First-principles data

* hcp ruthenium, -3.6% biaxial strain in the (11-20) plane, other dimensions held: EAM (force field) total energy per atom referenced to zero strain 302.9 meV per atom, average in-plane normal stress (+ tensile, − compressive) -112.8 GPa
* Ta<sub>2</sub>NbCo<sub>9</sub> [P-3m1], +3% uniaxial strain along [11-20]: PET-OMat-S (machine-learned potential) total energy per atom referenced to zero strain 9.080 meV per atom, σ<sub>uniaxial</sub> (tensile > 0) 7.772 GPa